Simulation summary

Mg replacing In paired with Mo replacing In in cubic In₂O₃ (charge +1, spin 1/2, on the In site with 6 O at a mean 2.18 Å and the In site with 6 O at a mean 2.19 Å, about C1 symmetry, nucleus: In with 6 O at 2.10 to 2.39 Å, 3.39 Å from the atom with the most spin) was studied in DFT-HSE06, where its e²Qq/h of ¹¹⁵In equals -102 MHz, its asymmetry parameter of the electric-field-gradient (EFG) tensor equals 0.72, its integrated spin magnetization in the atom's Voronoi volume equals 0.002 electrons, its s contribution to the site's PAW-sphere spin magnetisation equals 0.002 electrons and its spin-up minus spin-down p occupation in the atom's PAW sphere equals 0.001 electrons.
N on O's site next to a vacancy of In in InGaZnO4 (P2/m) (Ga and Zn ordered in rows, charge -1, spin 1/2, on the In site with 6 O at a mean 2.19 Å and the O site with 1 Ga and 3 In at a mean 2.15 Å, about C1 symmetry, nucleus: In with 6 O at 2.08 to 2.31 Å, 3.11 Å from the atom with the most spin) was studied in r²SCAN on HSE06 geometries (remark: this charge is never the stable one), where its e²Qq/h of ¹¹⁵In equals 170 MHz and its integrated spin magnetization in the atom's Voronoi volume equals 0.003 electrons.